When a single Ar atom inserted into amorphous WN (in one cell, at the most stable site, with nearby atoms W 2.54, N 2.64, N 2.68, N 2.69, W 3.02, W 3.19 Å away) is calculated with r2SCAN (remark: a most stable site has a host atom moved to another place, and a lower one may have been missed; a learned potential made the glass), the vibrational frequency of Ar in the fixed host (lowest of three modes) is 127 cm⁻¹, the vibrational frequency of Ar in the fixed host (middle of three modes) is 186 cm⁻¹ and the vibrational frequency of Ar in the fixed host (highest of three modes) is 272 cm⁻¹.

When a single Ar atom inserted into amorphous Ti37Al27C36 (in one cell, at the most stable site, with nearby atoms Al 2.72, Ti 2.78, Ti 2.90, C 2.94, Al 3.07, C 3.08, C 3.08, Ti 3.22, Ti 3.55 Å away) is calculated with r2SCAN (remark: a most stable site has a host atom moved to another place, and a lower one may have been missed; a learned potential made the glass), the vibrational frequency of Ar in the fixed host (lowest of three modes) is 110 cm⁻¹, the vibrational frequency of Ar in the fixed host (middle of three modes) is 221 cm⁻¹ and the vibrational frequency of Ar in the fixed host (highest of three modes) is 239 cm⁻¹.